{"formula": "monoclinic HfO2", "sg": "P21/c", "case": "La on Hf's site next to N on O's site, charge -1, spin 1/2, on the O site with 4 Hf at a mean 2.20 Å, about C1 symmetry", "xc": "r2SCAN on HSE06 geometries", "remark": "this charge is never the stable one", "sum of Hf atomic spin populations [electrons]": -0.01, "sum of La atomic spin populations [electrons]": 0.05, "sum of N atomic spin populations [electrons]": 0.78, "sum of O atomic spin populations [electrons]": 0.17}